compound & symmetry & case & theory & calculated smallest direct gap [eV] & lab value \\
\hline
calcium peroxide & No. 71 & at 5 GPa & vdW-DF-cx & 2.304 & - \\
CuPt-type InAlP2 & - & - & PBEsol0 & 2.999 & Al0.5In0.5P (alloy, F-43m): smallest direct gap = 2.61 eV (film, 6e+17 carriers per cm³, p-type cladding layer in laser structure, photoreflectance) \\